First-principles data

* V2ZnAl in P4/mmm, tetragonal, (110) facet, film thickness 7.3 Å: PBEsol near-Fermi-level density of states (DOS, window half-width ≈ 0.2 eV) 0.719 states/eV per atom
* Ga2AlPAs2 in P3m1, trigonal, (11-20) facet, film thickness 4.0 Å: PBE+D3(BJ) (remark: doubtful: it includes the strain energy of another functional's geometry) E_surf 0.76 J/m^2
* HfSnS4 in Pc, monoclinic, (010) facet, film thickness 18.9 Å: AM05 (remark: doubtful: it includes the strain energy of another functional's geometry) E_surf 0.45 J/m^2
* MoReS4 in Pm, monoclinic, two-dimensional structure, layer number N = 1: LDA near-Fermi-level density of states (DOS, window half-width ≈ 0.2 eV) 0.507 states/eV per atom
* GeSi5 in Imm2, orthorhombic, (100) facet, 3.9 Å slab, dangling bonds saturated with H: PBE0@PBE computed band-gap energy 3.57 eV
* In4SbAs3 in P-43m, cubic: PBEsol computed energy separation between the highest filled and lowest empty states 0.000 eV
* Hf3ZrC2N2 in Pm, neutral N vacancy (next to 5 Hf and 1 Zr), 32-atom cell, from the pure elements: LDA (remark: doubtful: it includes the strain energy of another functional's geometry) E_form 4.40 eV
* TaNbO5 in P21/m, monoclinic, (010) facet, film thickness 9.6 Å: PBE E_surf 0.70 J/m^2